Task: estimate the ωB97X-D3(BJ) result for the reactant complex of the gas-phase ligand exchange Ru(EtCp)(dmpd) + AlCl3 → Ru(dmpd)Cl + Al(EtCp)Cl2 (singlet; dmpd: 2,4-dimethylpentadienyl).
Answer: Ru-C distance (bond that the reaction breaks) 2.18 Å, Ru-C Mayer bond order (bond that the reaction breaks) 2.45, Al-Cl distance (bond that the reaction breaks) 2.16 Å, Al-Cl Mayer bond order (bond that the reaction breaks) 1.03, Ru-Cl distance (bond that the reaction forms) 3.80 Å and Ru-Cl Mayer bond order (bond that the reaction forms) 0.03